crystal  system  theory  remark  mean optical permittivity
ZrO2 in the monoclinic P21/c phase with cation-site fractions of 3.12% Y and 3.12% Sc and a compensating O-site vacancy fraction of 1.56%  relaxed lattice parameters and positions (zero stress), one Zr30YScO63 SQS, no configurational averaging  r²SCAN+rVV10  not checked against measurements  4.82
monoclinic (P21/c) ZrO2 with Sc on 6.25% of cation sites and F on 3.12% of anion sites  relaxed lattice parameters and positions (zero stress), one Zr30Sc2O62F2 SQS, no configurational averaging  LDA  not checked against measurements  5.20
(Y,Si):ZrO2, tetragonal P42/nmc, 6.25% Y plus 3.12% Si cation-site substitution with compensating vacancies on 1.56% of O sites  relaxed lattice parameters and positions (zero stress), one Zr29Y2SiO63 SQS, no configurational averaging  HSE06  not checked against measurements; the tetragonal cell is distorted, and is tetragonal only on average  4.58
tetragonal P42/nmc HfO2 with Al substituting 6.25% of the cation sites and charge-compensating vacancies on 1.56% of the O sites  lattice-matched to the polar phase's (111) plane under -1% biaxial strain, own minimum-energy orientation, cation disorder from a single Hf30Al2O63 SQS  r²SCAN+rVV10  not checked against measurements; the tetragonal cell is distorted, and is tetragonal only on average  4.61
Pca2₁ HfO2 with 3.12% Ba on cation sites, compensated by vacancies on 1.56% of O sites  relaxed lattice parameters and positions (zero stress), one Hf31BaO63 SQS, no configurational averaging  r2SCAN  not checked against measurements  4.68
tetragonal (P42/nmc) ZrO2 with Y on 6.25% of the cation sites and Ta on 6.25% of the cation sites  clamped to the polar phase's (001) plane at 0% biaxial strain, in its own lowest orientation, one quasi-random Zr28Y2Ta2O64 cell  r2SCAN  not checked against measurements  5.00
tetragonal polymorph of HfO2 (P42/nmc) with 12.5% of its cation sites taken by Gd and 12.5% by Ta  relaxed lattice parameters and positions (zero stress), one Hf24Gd4Ta4O64 SQS, no configurational averaging  HSE06  not checked against measurements; the tetragonal cell is distorted, and is tetragonal only on average  4.47
t-HfO2 (space group P42/nmc) with uncompensated vacancies on 1.56% of the O sublattice  clamping: polar-phase (001) plane at -2% biaxial strain, orientation: lowest in energy for this phase, cell: Hf32O63  PBEsol  not checked against measurements  5.36
tetragonal (P42/nmc) HfO2 with Nb on 6.25% of the cation sites and N on 3.12% of the anion sites  stress-free, one quasi-random Hf30Nb2O62N2 cell  LDA  not checked against measurements; the cell is held, and may deform if free  5.44
HfO2 (polar orthorhombic, No. 29) doped with Ca and Mo on 6.25% and 6.25% of the cation sites respectively  relaxed lattice parameters and positions (zero stress), one Hf28Ca2Mo2O64 SQS, no configurational averaging  PBEsol  not checked against measurements  5.39
orthorhombic Pca2_1 HfO2 with Gd and Ge on 12.5% and 6.25% of the cation sites and compensating V_O on 3.12% of the O sites  relaxed lattice parameters and positions (zero stress), one Hf26Gd4Ge2O62 SQS, no configurational averaging  HSE06  not checked against measurements  4.27
Pca2₁ ZrO2 with 6.25% Co on cation sites, compensated by vacancies on 3.12% of O sites  relaxed lattice parameters and positions (zero stress), one Zr30Co2O62 SQS, no configurational averaging  r2SCAN  not checked against measurements  4.99